With HSE06, we obtain for CaPtPb2O6 (calcium platinum lead oxide) in Cmmm (+3% axial strain in the [100] direction) a calculated band gap of 0.00 eV.

With r2SCAN, we obtain for ordered Rb0.5Na0.5LiTe in P4mm a calculated band gap of 2.43 eV.

With HSE06, we obtain for Ru4Zn2GaGe (ruthenium zinc gallium germanide) in P4/mmm a calculated band gap of 0.00 eV.

With r2SCAN, we obtain for Al2STe2 in Imm2 (with the lattice vectors of Ga2STe2) a calculated band gap of 2.78 eV.

Calculations on ordered Hg0.75Mg0.25S0.5Se0.5 in Cmm2 with PBEsol (remark: doubtful: the gap is so narrow that the bands may be crossed or inverted) yield a calculated band gap of 0.10 eV.

Calculations on ScBi3Se4Te2 in Cm with rVV10 yield a calculated band gap of 0.49 eV.

With HSE06, we obtain for In2GaN3 in P-3m1 (+1.5% uniaxial strain along [0001]) a calculated band gap of 1.41 eV.

With PBEsol, we obtain for intermetallic La3Cd2 in I4/mmm a calculated band gap of 0.00 eV.

Calculations on Ag2MnSnSe4 (silver manganese tin selenide) in I-42m with r2SCAN+rVV10 (remark: doubtful: the gap is so narrow that the bands may be crossed or inverted) yield a calculated band gap of 0.06 eV.

With HSE06, we obtain for K2Na2GeO4 in C2/m (with the lattice vectors of K2Na2SnO4) a calculated band gap of 2.13 eV.

With r2SCAN+D3(BJ)-ATM, we obtain for Pd5SnSe2 (palladium tin selenide) in I4/mmm ((001) plane strained biaxially by -3%) a calculated band gap of 0.00 eV.

Calculations on HgTeSe2 in C2/m with HSE06+D3 yield a calculated band gap of 1.01 eV.

With rVV10, we obtain for SnGe2SeTe2 in P3m1 a calculated band gap of 0.54 eV.

Calculations on ordered Mg0.4Cd0.4Zn0.2Se in Imm2 (with the lattice vectors of Mg2Cd2ZnS5) with HLE17 yield a calculated band gap of 2.80 eV.

Calculations on Cs2LiAuF6 (cesium lithium gold fluoride) in I4/mmm with HSE06 yield a calculated band gap of 3.72 eV.

With r2SCAN+D3(BJ), we obtain for NaBaLaI6 (sodium barium lanthanum iodide) in P3 a calculated band gap of 2.71 eV.